Simulation summary

RPBE-D3(0) on r²SCAN+rVV10 geometries run on one Br atom on free-standing monolayer h-BN with a single B vacancy (remark: r2SCAN+rVV10 missed the one such barrier measured; the atom probably desorbs more easily than it passes; partly strain, at r2SCAN+rVV10's lattice constant) finished: Ea for sheet penetration from the landing site = 2.35 eV
B2GP-PLYP-D3(BJ)//ωB97X-D3(BJ) run on dissociation of ZnHBr into ZnH and Br in the gas phase (remark: not checked against measurements) finished: D_0 = 4.03 eV